Calculated properties

formula; space group; system; method; distance between Fe and its nearest neighbor P in the 0 charge state [angstrom]; Fe dopant offset from the lattice site at q = 0 [angstrom]; distance between Fe and its nearest neighbor P in the -1 charge state [angstrom]; Fe dopant offset from the lattice site at q = -1 [angstrom]
ordered In0.5Al0.5P; P-4m2; iron dopant on an indium site (Fe_In); DD-RSH-CAM; 2.42; 0.00; 2.46; 0.01